Computed values

Calculations on Fe₃SeO₆ (space group #2) with PBE+U yield a cell volume per atom of 11 Å³/atom. Calculations on SmFe4P12 (space group Im-3) with GGA-PBE yield a cell volume per atom of 14 Å³/atom.